Simulation summary

- bare TiN(100) vs. a-SiO2, σ(OH) = 4.1 nm⁻², initial uptake of W(CO)6 after the inhibitor butanethiol (100 Pa; a layer with a one-molecule gap in each cell wherever it stays), precursor gas at 10 Pa: transition-state theory on optB88-vdW//r2SCAN+rVV10 (no better than guessing on published processes) (remark: r2SCAN+rVV10 missed its lab check on sticking probabilities; first steps on ideal surfaces, not a film's selectivity; one patch of a glass that a learned potential made; the limits are for a further step that takes 1 s or no time; the slab has a lower form; this approach missed its lab check on selectivity; uptake on TiN(100) may be too high) log₁₀ of uptake rate on TiN(100) over SiO2 (lower limit, 350 °C) -17.9, log10 of the TiN(100)/SiO2 uptake rate ratio, upper limit, at 350 °C -16.7